Simulation summary

Within MS2, NiCuAl2 (P4/mmm) is found to have a mean density of states in a window of roughly ±0.2 eV centred on E_F of 0.234 states/eV per atom and a mean carrier speed at the Fermi energy of 8.899 10⁵ m/s.
Within DFT-PBEsol, Li2RhGa (F-43m) is found to have a mean density of states in a window of roughly ±0.2 eV centred on E_F of 0.332 states/eV per atom and a mean carrier speed at the Fermi energy of 7.736 10⁵ m/s.
Within DFT-r2SCAN, MnFe₂NiB₂ (Fmm2) is found to have a mean density of states in a window of roughly ±0.2 eV centred on E_F of 0.550 states/eV per atom, a spin polarization near the Fermi level of -10.68 % and a largest on-site spin moment of 2.577 Bohr magnetons.
GaP (P6₃/mmc) (at a pressure of 3 GPa) was studied in WC, where its mean density of states in a window of roughly ±0.2 eV centred on E_F equals 0.111 states/eV per atom.
V₆GaSi (Pm3̄) ((001) in-plane biaxial strain of +3%) was studied in DFT-PBE, where its mean density of states in a window of roughly ±0.2 eV centred on E_F equals 1.520 states/eV per atom, its largest on-site spin moment equals 0.000 Bohr magnetons and its avg. in-plane stress (+ = tension) equals 7.486 GPa.
Cr3Mn3Ir2 (P-6m2) was studied in DFT (LDA), where its mean density of states in a window of roughly ±0.2 eV centred on E_F equals 1.189 states/eV per atom.
Ta₂Co (I4/mcm) was studied in SCAN, where its mean density of states in a window of roughly ±0.2 eV centred on E_F equals 0.837 states/eV per atom.
Within DFT-r2SCAN, Ir₂Si (P6₃/mmc) (at a pressure of 20 GPa) is found to have a mean density of states in a window of roughly ±0.2 eV centred on E_F of 0.421 states/eV per atom.